Calculated properties

optB88-vdW run on Ta2W2Se5Te3 (P1), neutral vacancy on the Se sublattice (V_Se) (site 4 of 5), 24-atom cell finished: near-Fermi-level density of states (DOS, window half-width ≈ 0.4 eV) = 0.397 states/eV per atom
AM05 run on La5InSe4 (110) (I4/m), 13.7 Å film finished: work function Φ = 2.12 eV
PBEsol run on Li3ClI2 (Imm2), Te-for-I substitution (Te_I), 1 in 10 finished: total magnetic moment per cell = 1 μB, maximum local spin moment = 0.422 μB
PBEsol run on Ca3Pt4Ga2 (010) (C2/m), 4.2 Å film finished: work function Φ = 3.55 eV
rVV10 run on TaSn3SSe7 (P3m1) finished: near-Fermi-level density of states (DOS, window half-width ≈ 0.4 eV) = 0.252 states/eV per atom
LDA run on delafossite CuInO2 (R-3m), Ge-for-O substitution (Ge_O), 1 in 26 finished: total magnetic moment per cell = 1.982 μB, maximum local spin moment = 0.631 μB
HISS run on Cu2ZrS3 (110) (C2/m), 10.9 Å film (remark: doubtful: it includes the strain energy of another functional's geometry) finished: surface formation energy = 0.56 J/m²
r²SCAN run on FrAgS (Cmcm), neutral vacancy on the Fr sublattice (V_Fr), 24-atom cell, from the pure elements finished: defect formation energy = 3.09 eV
PBEsol run on IrPt7Ni2 (Cm) finished: net spin moment = 0.22 μB/atom
HSE06 run on Ti4Ru6Bi2SbAs (Cm) finished: enthalpy of formation = -0.59 eV/atom
LDA run on Ag17Cu3 (P1), Cd-for-Ag substitution (Cd_Ag) (site 13 of 17), 1 in 34 (remark: doubtful: it includes the strain energy of another functional's geometry) finished: ΔE_sub = -0.25 eV
r²SCAN run on TaNbNi (110) (Fmmm), 6.3 Å film finished: surface formation energy = 2.78 J/m²